Computed values

According to r2SCAN meta-GGA, the (001) surface plane of Sc5Co2 (C2/c) (6.3 Å film) has a calculated bandgap energy of 0.00 eV.
At the DFT-LDA level, the (101) surface plane of Mg5Pt3 (I4/mcm) (7.0 Å film) (remark: doubtful: it includes the strain energy of another functional's geometry) shows a surface formation energy of 1.42 J/m^2.
At the rVV10 level, ordered HfS0.5Se1.5 (P2_1/m) (remark: doubtful) shows a CBM effective mass of 0.51 m0.
At the PET-OMat-S (machine-learned potential) level, Fe5Ga3 (Cmmm) shows a B0 of 114 GPa.
At the r2SCAN meta-GGA level, the (110) surface plane of RuIr8 (I4/mmm) (22.9 Å film) shows a surface formation energy of 3.11 J/m^2.
According to DFT-LDA, Hg2MnTcF12 (C2/m) (remark: doubtful) has a net magnetization of 0.19 μB per atom.
According to HSE12s, the (010) surface plane of CdHg2SeTe2 (Cmc2_1) (3.9 Å film) has a calculated minimum direct band gap of 1.881 eV.
According to MACE-MPA-0 (machine-learned potential), RbNa2SbO4 (I-42m) has a B0 of 35 GPa.
According to r2SCAN meta-GGA, Pt3Ag2 (P-3m1) has an E_f of -0.04 eV atom⁻¹.
According to HSE12, Hg substituting for Ga in RuPdGaAl (Pmmm) (1 in 8) has a DOS within ~0.4 eV of EF of 0.141 states/eV per atom.
According to DFT-LDA, a neutral Co-on-Al antisite (next to 6 Al, 3 Co and 3 Cu) in IrCoCu2Al6 (P3m1) (40-atom cell) has a DOS within ~0.4 eV of EF of 0.381 states/eV per atom, a spin polarisation in the vicinity of the Fermi level of -17.73 % and a highest spin moment of any atom of 1.517 Bohr magnetons.
According to DFT-LDA, a Na dopant on a Zr site (Na_Zr) in ordered Zr0.5Ti0.5Te2 (P2/m) (1 in 4) has a DOS within ~0.4 eV of EF of 0.457 states/eV per atom.
According to EV93, the (010) surface plane of ordered In1.5Ga0.5NAs (Cm) (9.6 Å film) has an ionization potential (IP) of 4.48 eV.
According to r2SCAN meta-GGA, a neutral Ge vacancy in Ti3Ir2Ge3 (P-62m) (24-atom cell, from the pure elements) has an E_form of 2.20 eV.
At the r2SCAN meta-GGA level, a neutral Ga vacancy (7-fold site) in CaPdGa11 (P-1) (26-atom cell, from the pure elements) shows an E_form of -0.34 eV.
According to HSE06 hybrid DFT, a neutral Ni-on-P antisite in CeNi2P2 (I4/mmm) (25-atom cell, from the pure elements) (remark: doubtful: it includes the strain energy of another functional's geometry) has an E_form of 1.76 eV.